Computed values

Crystal; Symmetry; measured; Theory; E_f [eV atom⁻¹]
CeCmO4; I41/amd, no. 141; -; r2SCAN meta-GGA; -3.36
Ti3Ta4W12Ru4Os4Sn3; Amm2, no. 38; -; r2SCAN meta-GGA; -0.28
Zn2GeCl6; Pna21, no. 33; -; HSE06 hybrid DFT; -1.12
TlCuO; C2/c, no. 15; -; r2SCAN+U; -0.61
CaLaVMoO6; P21; -; r2SCAN meta-GGA; -2.94
CoBe2; P-62m; -; r2SCAN meta-GGA; -0.19
ThIrSb3; Pbcm, no. 57; -; r2SCAN meta-GGA; -0.68
Zn3Sb2Se6; I-43m, no. 217; -; r2SCAN meta-GGA; -0.58
D022 TaNi3; I4/mmm, no. 139; -; GGA-PBEsol; -0.39
Li3P; P63/mmc, no. 194; -; r2SCAN+rVV10; -0.72
V2SiO5; Fddd, no. 70; -; r2SCAN meta-GGA; -2.79
InCrTe2; P-3m1, no. 164; -; r2SCAN meta-GGA; -0.37
CdZnO2; I-42d, no. 122; -; r2SCAN+rVV10; -1.42
Ca5Pb3Zr8O24; R3, no. 146; -; r2SCAN meta-GGA; -3.24
CoMnO2; I-42d, no. 122; -; r2SCAN+U; -1.59
Heusler Ru2HfSn; Fm-3m; -; r2SCAN meta-GGA; -0.69
Gd3W2P3N12; Ia-3d, no. 230; -; r2SCAN meta-GGA; -1.04
Na3MgBiSe; Cc, no. 9; -; r2SCAN+rVV10; -0.80
Nb3ZnN; Cmcm, no. 63; -; r2SCAN meta-GGA; -0.67
In2Se3; P21, no. 4; In2Se3 (hexagonal): formation enthalpy = -343 kJ/mol; r2SCAN+rVV10; -0.67
WMo2Tc3Al; P4/nmm, no. 129; -; r2SCAN meta-GGA; -0.19
Ba3Sc4O9; R-3; -; r2SCAN meta-GGA; -3.52
CaCuZn2; Cmcm, no. 63; -; r2SCAN meta-GGA; -0.24
BeSiB2O6; Fdd2, no. 43; -; r2SCAN meta-GGA; -2.64
Chevrel-phase SrMo6S8; -; -; r2SCAN meta-GGA; -1.05
wurtzite-derived Mg2SbN3; -; -; r2SCAN+rVV10; -0.58
Ra3(PO4)2; R-3m; -; r2SCAN meta-GGA; -3.08
RhTiTaO6; P42nm, no. 102; -; r2SCAN+U; -2.62
Ta7Nb11Te24; P2/m, no. 10; -; rev-vdW-DF2; -0.33
2H-WTe2; P63/mmc; WTe2 (Pmn21): formation enthalpy = -0.131 eV/atom (single crystal, 298.15 K, fluorine combustion calorimetry); r2SCAN+rVV10; -0.07
Na5Ca3SbN; P4mm; -; r2SCAN meta-GGA; -0.61
Cd2AsI; I-42d; -; HSE06+D3; -0.28